orthorhombic YbO2H2Cl (Pnma); r2SCAN+rVV10 shifted to the HSE06 gap; long-wavelength refractive index: 1.78; high-frequency relative permittivity: 3.15; refractive index n (λ = 589 nm): 1.80; long-wavelength birefringence: 0.035; optical birefringence at 589 nm: 0.036; Abbe no.: 41
cubic EuLiK2Cl6 (Fm-3m); r2SCAN+rVV10; occupied Cl 3p band center relative to the valence band maximum: -1.37 eV
orthorhombic ScGe (Immm); r2SCAN; plasma frequency: 3.05 eV; r.m.s. Fermi speed: 3.59 ×10⁵ m/s; ρλ: 19.9 ×10⁻¹⁶ Ω m²; ω_p,min: 2.15 eV; largest intraband plasma frequency: 3.77 eV; ρλ product along the best axis: 13.2 ×10⁻¹⁶ Ω m²
tetragonal Ir2NiNb (P4/mmm); r2SCAN; total DOS at the Fermi energy calculated with SOC: 0.38 per eV per atom; E_coh (SOC): 6.43 eV/atom